Computed values

[harmonic transition-state theory on r²SCAN+rVV10//rev-vdW-DF2] AlCl3* → AlCl2* + Cl* on Al/Sc-terminated Al3Sc(111) with 3.0 (Cp) per nm² already adsorbed, 2.03 nm² cell (remark: the same calculation in rev-vdW-DF2 missed its lab check on clean surfaces' barriers; the saddle has no imaginary mode on a rigid slab; the surface itself rearranges; may include a further rebuilding of the surface; may be too fast, as any rise to the separated fragments isn't counted): log10 of the reaction probability per collision from the gas (300 °C, if the layer doesn't block it) = 0.0
[DD-PBE0] V_O in amorphous In-Ga-Zn-O (In:Ga:Zn = 5:1:6 at. ratio) (remark: a learned potential made the glass; leaves out levels buried in the valence band; some of its traps are shallow in r2SCAN, and may ionise in a larger cell): standard deviation over sites of the filled Kohn-Sham defect level (charge 0) = 0.38 eV